Simulation summary

| Compound | Case | Functional | Remark | Result |
|---|---|---|---|---|
| isolated neutral As–Y atom pair | lowest-lying state found, rV(r)/(Z_1Z_2) in atomic units | scalar-relativistic r2SCAN | not checked against measurements | screening function (2.2 Å apart) -0.000299 |
| isolated neutral Al–Pt atom pair | lowest-lying state found, rV(r)/(Z_1Z_2) in atomic units | scalar-relativistic r2SCAN | not checked against measurements | screening function (0.6 Å apart) 0.0334; screening function (0.7 Å apart) 0.0230; screening function (0.8 Å apart) 0.0161 |
| isolated neutral Sc–Re atom pair | lowest-lying state found, rV(r)/(Z_1Z_2) in atomic units | scalar-relativistic r2SCAN | not checked against measurements | screening function (0.7 Å apart) 0.0198; screening function (0.8 Å apart) 0.0131; screening function (0.9 Å apart) 0.00864 |
| isolated neutral C–Kr atom pair | lowest-lying state found, rV(r)/(Z_1Z_2) in atomic units | scalar-relativistic r2SCAN | not checked against measurements | screening function (0.125 Å apart) 0.409; screening function (0.15 Å apart) 0.354; screening function (0.2 Å apart) 0.272; screening function (0.25 Å apart) 0.218; screening function (0.3 Å apart) 0.179; screening function (0.35 Å apart) 0.145 |
| isolated neutral Sc–Ni atom pair | lowest-lying state found, rV(r)/(Z_1Z_2) in atomic units | scalar-relativistic r2SCAN | not checked against measurements | screening function (1.8 Å apart) -0.000536 |
| isolated neutral O–Rb atom pair | lowest-lying state found, rV(r)/(Z_1Z_2) in atomic units | scalar-relativistic r2SCAN | not checked against measurements | screening function (0.15 Å apart) 0.346; screening function (0.2 Å apart) 0.269; screening function (0.25 Å apart) 0.216; screening function (0.3 Å apart) 0.172; screening function (0.35 Å apart) 0.137; screening function (0.4 Å apart) 0.110 |
| isolated neutral Kr–I atom pair | lowest-lying state found, rV(r)/(Z_1Z_2) in atomic units | scalar-relativistic r2SCAN | not checked against measurements | screening function (0.3 Å apart) 0.122; screening function (0.35 Å apart) 0.0970; screening function (0.4 Å apart) 0.0769; screening function (0.45 Å apart) 0.0613; screening function (0.5 Å apart) 0.0500; screening function (0.6 Å apart) 0.0349 |
| isolated neutral Ti–As atom pair | lowest-lying state found, rV(r)/(Z_1Z_2) in atomic units | scalar-relativistic r2SCAN | not checked against measurements | screening function (0.6 Å apart) 0.0394; screening function (0.7 Å apart) 0.0277; screening function (0.8 Å apart) 0.0201 |
| an isolated pair of neutral Co and Re atoms | lowest electronic state found, the interaction energy over the bare nuclei's repulsion | scalar-relativistic r2SCAN | not checked against measurements; r2SCAN's free Co atom has a configuration that isn't the lowest in CCSD(T); lacks spin-orbit coupling, which matters here | screening function (1.6 Å apart) 0.000174; screening function (1.8 Å apart) -2.56e-05; screening function (2 Å apart) -0.000130 |
| isolated neutral Ar–Os atom pair | lowest-lying state found, rV(r)/(Z_1Z_2) in atomic units | scalar-relativistic r2SCAN | not checked against measurements | screening function (0.3 Å apart) 0.120; screening function (0.35 Å apart) 0.0941; screening function (0.4 Å apart) 0.0742; screening function (0.45 Å apart) 0.0588; screening function (0.5 Å apart) 0.0470; screening function (0.6 Å apart) 0.0313 |
| isolated neutral Nb–Ru atom pair | lowest-lying state found, rV(r)/(Z_1Z_2) in atomic units | scalar-relativistic r2SCAN | not checked against measurements | screening function (1.3 Å apart) 0.00167; screening function (1.4 Å apart) 0.000918; screening function (1.5 Å apart) 0.000409; screening function (1.6 Å apart) 7.16e-05; screening function (1.8 Å apart) -0.000264; screening function (2 Å apart) -0.000352 |
| isolated neutral Mg–Rb atom pair | lowest-lying state found, rV(r)/(Z_1Z_2) in atomic units | scalar-relativistic r2SCAN | not checked against measurements | screening function (0.5 Å apart) 0.0732; screening function (0.6 Å apart) 0.0509; screening function (0.7 Å apart) 0.0352; screening function (0.8 Å apart) 0.0253; screening function (0.9 Å apart) 0.0190; screening function (1 Å apart) 0.0148 |
| an isolated pair of neutral S and Hg atoms | lowest electronic state found, the interaction energy over the bare nuclei's repulsion | scalar-relativistic r2SCAN | not checked against measurements | screening function (1.3 Å apart) 0.00258; screening function (1.4 Å apart) 0.00176; screening function (1.5 Å apart) 0.00117; screening function (1.6 Å apart) 0.000737; screening function (1.8 Å apart) 0.000225; screening function (2 Å apart) 1.79e-06 |
| an isolated pair of neutral Ti and Zn atoms | lowest electronic state found, the interaction energy over the bare nuclei's repulsion | scalar-relativistic r2SCAN | not checked against measurements | screening function (0.2 Å apart) 0.252; screening function (0.25 Å apart) 0.191; screening function (0.3 Å apart) 0.148; screening function (0.35 Å apart) 0.118; screening function (0.4 Å apart) 0.0960; screening function (0.45 Å apart) 0.0773 |
| isolated neutral Mg–In atom pair | lowest-lying state found, rV(r)/(Z_1Z_2) in atomic units | scalar-relativistic r2SCAN | not checked against measurements | screening function (1.8 Å apart) 0.00110; screening function (2 Å apart) 0.000609; screening function (2.2 Å apart) 0.000251; screening function (2.4 Å apart) 2.77e-05; screening function (2.6 Å apart) -0.000101; screening function (2.8 Å apart) -0.000165 |
| an isolated pair of neutral Se and Pb atoms | lowest electronic state found, the interaction energy over the bare nuclei's repulsion | scalar-relativistic r2SCAN | not checked against measurements | screening function (0.8 Å apart) 0.0125; screening function (0.9 Å apart) 0.00867; screening function (1 Å apart) 0.00599 |